tetragonal potassium borohydride, (001) face, d_slab = 6.5 Å
functional: LDA
surface energy: 0.18 J/m²

NaNdSe2 [#166], (11-20) face, d_slab = 6.3 Å
functional: PBEsol
surface energy: 0.76 J/m²

Ba2O4Sc [#139], (001) face, d_slab = 6.6 Å
functional: r2SCAN+rVV10
surface energy: 0.68 J/m²

CHf2N [#129], (110) face, d_slab = 6.8 Å
functional: r²SCAN
surface energy: 1.75 J/m²

As2AuHf6 [#189], (10-10) face, d_slab = 6.4 Å
functional: SOGGA
remark: doubtful: it includes the strain energy of another functional's geometry
surface energy: 2.04 J/m²

Cr4V3 [#160], (11-20) face, d_slab = 8.1 Å
functional: r2SCAN+rVV10
remark: doubtful: it includes the strain energy of another functional's geometry
surface energy: 3.52 J/m²

Al2Ge2O7 [#14], (010) face, d_slab = 4.8 Å
functional: HSE06
remark: doubtful: it includes the strain energy of another functional's geometry
surface energy: 0.63 J/m²

MoTa3 [#139], (100) face, d_slab = 11.5 Å
functional: PBEsol
surface energy: 2.73 J/m²

CaK2S4Sn2 [#12], (100) face, d_slab = 19.5 Å
functional: PET-OMAD-S (machine-learned potential)
surface energy: 0.33 J/m²

AgMgSn [#216], (110) face, d_slab = 4.6 Å
functional: MS-B86bl
remark: doubtful: it includes the strain energy of another functional's geometry
surface energy: 0.75 J/m²

Cl6LiRbSn [#149], (11-20) face, d_slab = 6.5 Å
functional: HSE06
surface energy: 0.07 J/m²

N2VZr2 [#12], (110) face, d_slab = 16.4 Å
functional: r²SCAN
surface energy: 2.74 J/m²